Simulation summary

reaction Ru(C2H5)Cp(CO)2* → Ru(C2H5)(CO)2* + (Cp)* on Ru(0001) precovered with 5.0 O per nm², 1.59 nm² cell; rev-vdW-DF2 (remark: the barrier may be too high, as the path starts above the reactants' lowest state; DFT didn't follow the whole path); Ru-C distance in the transition state (breaking bond) 2.22 Å; magnitude of the transition state's imaginary frequency (rigid slab) 28 cm-1; net Bader charge on the adsorbate in the transition state -0.77 e; zero-point correction to the forward barrier -0.07 eV
reaction Ru(tmm)(CO)3* → Ru(tmm)(CO)2* + CO* on Al-terminated RuAl(100) precovered with 3.1 CH3CH(CH2)CH3 per nm², 1.61 nm² cell, tmm: trimethylenemethane; rev-vdW-DF2; Ru-C distance in the transition state (breaking bond) 2.72 Å; magnitude of the transition state's imaginary frequency (rigid slab) 75 cm-1; net Bader charge on the adsorbate in the transition state -2.79 e; zero-point correction to the forward barrier 0.00 eV